| Crystal | System | Functional | Remark | Result |
|---|---|---|---|---|
| a-TiO₂ | reaction Ti-O + HF → Ti-F + H-O of one molecule with one Ti-O bond, at one 1.78 Å bond picked for a low transition state, with the attacked Ti bonded to 5 O, and the leaving O to 2 Ti at an angle of 131° to the bond | PBE0-D3(BJ) on r2SCAN+rVV10 geometries | a learned potential made the glass; the attacked bond doesn't fully break | theoretical E_LUMO − E_HOMO at Γ for the TS cell 4.96 eV; theoretical supercell band gap at Γ in the product state 4.90 eV |
| hydrogenated amorphous SiCN with 39 atomic percent hydrogen (simulated as Si₃₆N₂₂C₂₈H₅₄) | reaction Si-N + HBr → Si-Br + H-N of one molecule with one Si-N bond, at one 1.79 Å bond picked for a low product, with the attacked Si bonded to 4 N, and the leaving N to 3 Si at angles of 112° and 127° to the bond | r2SCAN+rVV10 | the glass is a bond-switching model | theoretical Eg (Γ point, unreacted cell without the molecule) 3.89 eV; theoretical zone-centre energy gap of the cell before the neighbouring molecule reacts 3.87 eV; theoretical E_LUMO − E_HOMO at Γ for the TS cell 3.61 eV; theoretical supercell band gap at Γ in the product state 3.92 eV |
| amorphous silicon oxycarbide with 9% C and no H (modelled as Si42C10O64) | reaction Si-C + HF → Si-F + H-C of one molecule with one Si-C bond, at one 2.05 Å bond picked for a low transition state, with the attacked Si bonded to 2 O and 2 C, and the leaving C to 4 Si at angles of 100°, 101° and 113° to the bond | PBE0-D3(BJ) on r2SCAN+rVV10 geometries | the glass is a bond-switching model | theoretical Eg (Γ point, unreacted cell without the molecule) 6.71 eV; theoretical zone-centre energy gap of the cell before the neighbouring molecule reacts 6.71 eV; theoretical E_LUMO − E_HOMO at Γ for the TS cell 6.00 eV; theoretical supercell band gap at Γ in the product state 6.86 eV |
| organosilicate glass (SiCOH) with CH2 as a quarter of its bridges (modelled as Si32C16O48H32) | reaction Si-O + HCl → Si-Cl + H-O of one molecule with one Si-O bond, at one 1.62 Å bond picked as typical, with the attacked Si bonded to 3 O and 1 C, and the leaving O to 2 Si at an angle of 142° to the bond | PBE0-D3(BJ) on r2SCAN+rVV10 geometries | the glass is a bond-switching model | theoretical Eg (Γ point, unreacted cell without the molecule) 7.01 eV; theoretical zone-centre energy gap of the cell before the neighbouring molecule reacts 7.01 eV |
| organosilicate glass (SiCOH) with one methyl group to each Si (modelled as Si22C22O33H66) | reaction Si-CH3 + NH3 → Si-NH2 + CH4 of one molecule with one Si-CH3 bond, at one 1.84 Å bond picked for a low transition state, with the attacked Si bonded to 3 O and 1 C, and the leaving C to 3 H and 1 Si at angles of 111°, 111° and 112° to the bond | PBE0-D3(BJ) on r2SCAN+rVV10 geometries | the glass is a bond-switching model | theoretical Eg (Γ point, unreacted cell without the molecule) 7.60 eV; theoretical zone-centre energy gap of the cell before the neighbouring molecule reacts 7.06 eV; theoretical E_LUMO − E_HOMO at Γ for the TS cell 5.76 eV; theoretical supercell band gap at Γ in the product state 7.03 eV |
| amorphous hydrogenated silicon with 10 at.% hydrogen content (simulated as H₁₂Si₁₀₈) | reaction Si-Si + H2 → Si-H + H-Si of one molecule with one Si-Si bond, at one 2.34 Å bond picked for a low transition state, with the attacked Si bonded to 4 Si, and the leaving Si to 4 Si at angles of 93°, 104° and 139° to the bond | r2SCAN+rVV10 | a learned potential made the glass; the highest of 3 saddles | theoretical E_LUMO − E_HOMO at Γ for the TS cell 0.80 eV |
| amorphous Si₄₀C₄₄H₆₀ (SiC:H, [H] = 42 at.%) | reaction Si-CH3 + HF → Si-F + CH4 of one molecule with one Si-CH3 bond, at one 1.86 Å bond picked as typical, with the attacked Si bonded to 4 C, and the leaving C to 3 H and 1 Si at angles of 107°, 113° and 114° to the bond | PBE0-D3(BJ) on r2SCAN+rVV10 geometries | the glass is a bond-switching model | theoretical Eg (Γ point, unreacted cell without the molecule) 4.35 eV; theoretical zone-centre energy gap of the cell before the neighbouring molecule reacts 4.36 eV; theoretical E_LUMO − E_HOMO at Γ for the TS cell 4.27 eV; theoretical supercell band gap at Γ in the product state 4.39 eV |
| a-HfO₂ | reaction Hf-O + CH3OH → Hf-OCH3 + H-O of one molecule with one Hf-O bond, at one 2.2 Å bond picked as typical, with the attacked Hf bonded to 8 O, and the leaving O to 3 Hf at angles of 103° and 144° to the bond | PBE0-D3(BJ) on r2SCAN+rVV10 geometries | a learned potential made the glass | theoretical Eg (Γ point, unreacted cell without the molecule) 6.33 eV; theoretical zone-centre energy gap of the cell before the neighbouring molecule reacts 6.25 eV |
| amorphous Si₄₄N₆₂H₂₆ (a model of SiN:H at 20 at.% H concentration) | reaction Si-H + CH3OH → Si-OCH3 + H2 of one molecule with one Si-H bond, at one 1.48 Å bond picked for a low transition state, with the attacked Si bonded to 1 H and 3 N, and the leaving H to 1 Si | PBE0-D3(BJ) on r2SCAN+rVV10 geometries | the glass is a bond-switching model | theoretical Eg (Γ point, unreacted cell without the molecule) 5.20 eV; theoretical zone-centre energy gap of the cell before the neighbouring molecule reacts 5.21 eV; theoretical E_LUMO − E_HOMO at Γ for the TS cell 5.22 eV; theoretical supercell band gap at Γ in the product state 5.20 eV |
| Si₂₇C₁₈O₄₅H₅₄ model of organosilicate glass (SiCOH) with a methyl-to-silicon ratio of 2:3 | reaction Si-O + HCl → Si-Cl + H-O of one molecule with one Si-O bond, at one 1.65 Å bond picked for a low transition state, with the attacked Si bonded to 3 O and 1 C, and the leaving O to 2 Si at an angle of 127° to the bond | PBE0-D3(BJ) on r2SCAN+rVV10 geometries | the glass is a bond-switching model | theoretical Eg (Γ point, unreacted cell without the molecule) 7.88 eV; theoretical zone-centre energy gap of the cell before the neighbouring molecule reacts 7.93 eV; theoretical E_LUMO − E_HOMO at Γ for the TS cell 7.47 eV; theoretical supercell band gap at Γ in the product state 7.95 eV |
| a-Hf₂Si₂O₅N₂ | reaction Si-N + NH3 → Si-NH2 + H-N of one molecule with one Si-N bond, at one 1.78 Å bond picked for a low transition state and for a low product, with the attacked Si bonded to 3 O and 1 N, and the leaving N to 3 Si at angles of 116° and 120° to the bond | PBE0-D3(BJ) on r2SCAN+rVV10 geometries | a learned potential made the glass | theoretical Eg (Γ point, unreacted cell without the molecule) 4.96 eV; theoretical zone-centre energy gap of the cell before the neighbouring molecule reacts 4.99 eV; theoretical E_LUMO − E_HOMO at Γ for the TS cell 4.97 eV; theoretical supercell band gap at Γ in the product state 5.07 eV |
| amorphous Ta2O5 | reaction Ta-O + H2O → Ta-OH + H-O of one molecule with one Ta-O bond, at one 1.81 Å bond picked as typical, with the attacked Ta bonded to 5 O, and the leaving O to 2 Ta at an angle of 141° to the bond | PBE0-D3(BJ) on r2SCAN+rVV10 geometries | a learned potential made the glass; the attacked bond doesn't fully break | theoretical E_LUMO − E_HOMO at Γ for the TS cell 5.50 eV; theoretical supercell band gap at Γ in the product state 5.55 eV |